First-principles data

Calculations on the Sigma 3 (111)[1$\bar{1}$0] symmetric tilt GB in fcc silver (normal tensile loading at 0 K, zero lateral strain, bicrystal of 12 sites, 2.9 Å minimum width, 14 Å GB spacing, cutoff 450 eV) with r2SCAN yield an average transverse stress at the maximum normal stress, tensile positive of 6.2 GPa and a shear stress τ on the boundary plane at maximum σ$_{n}$ of 0.0 GPa.
With r2SCAN, we obtain for gallium substituted into the Σ9 (221)[1$\bar{1}$0] symmetric tilt grain boundary of fcc aluminum (one Ga atom per 0.48 nm² of GB area, tension normal to the GB at 0 K, lateral lattice parameters fixed, 80-site bicrystal, minimum width 5.6 Å, GB spacing 14 Å) (remark: a rearranged structure's, as it gave way in part first, so it may depend much on the loading steps) an average transverse stress at the maximum normal stress, tensile positive of 8.4 GPa and a shear stress τ on the boundary plane at maximum σ$_{n}$ of 0.0 GPa.